{"formula": "GeSiCSn", "sg": "Pm", "case": "C-site B (BC) (next to 3 Si and 1 Sn), dopant: B, 16.7%", "xc": "vdW-DF-cx", "density of states within about 0.4 eV of the Fermi level [states/eV per atom]": 0.093}
{"formula": "GeSi7", "sg": "R3", "case": "neutral Ge vacancy (VGe), simulation box of 32 atoms", "xc": "LDA", "density of states within about 0.4 eV of the Fermi level [states/eV per atom]": 0.183}
{"formula": "PtPd2NiGe4", "sg": "Pm", "xc": "PBE", "density of states within about 0.4 eV of the Fermi level [states/eV per atom]": 0.324}
{"formula": "PbGe11", "sg": "P3m1", "xc": "optB86b-vdW", "remark": "doubtful", "density of states within about 0.4 eV of the Fermi level [states/eV per atom]": 0.121}
{"formula": "Pt3S2Se4", "sg": "P3m1", "case": "Br substituting for Se (site 4 of 4), 3.57% Br", "xc": "PBE+D3(BJ)", "density of states within about 0.4 eV of the Fermi level [states/eV per atom]": 0.246}
{"formula": "Ga3AsSb2", "sg": "P3m1", "case": "Ga-site Cd (CdGa) (next to 1 As and 3 Sb), 1 out of 12", "xc": "revPBE", "density of states within about 0.4 eV of the Fermi level [states/eV per atom]": 0.129}
{"formula": "FeNiAs4", "sg": "R-3m", "case": "Co substituting for Fe, 1 in 4", "xc": "PBEsol", "density of states within about 0.4 eV of the Fermi level [states/eV per atom]": 0.554}
{"formula": "orthorhombic molybdenum digermanide", "case": "Ge-site Sb (SbGe) (10-fold site), dopant: Sb, 12.5%", "xc": "r2SCAN", "density of states within about 0.4 eV of the Fermi level [states/eV per atom]": 0.194}
{"formula": "AlCu", "sg": "P-1", "xc": "PBEsol", "density of states within about 0.4 eV of the Fermi level [states/eV per atom]": 0.209}
{"formula": "Sn3Si5", "sg": "I-42m", "xc": "LAK", "density of states within about 0.4 eV of the Fermi level [states/eV per atom]": 0.381}
{"formula": "Ta5NbC3", "sg": "Cm", "case": "Ta-site vanadium (site 1 of 5), dopant: V, 5%", "xc": "PBEsol", "density of states within about 0.4 eV of the Fermi level [states/eV per atom]": 0.338}
{"formula": "MoTaTe4", "sg": "P-6m2", "case": "neutral Mo-on-Ta antisite defect (MoTa), simulation box of 24 atoms", "xc": "PBEsol", "remark": "doubtful: the cells may differ in a second way, such as a distortion that only some of them made, so their differences needn't come from the stated change", "density of states within about 0.4 eV of the Fermi level [states/eV per atom]": 0.352}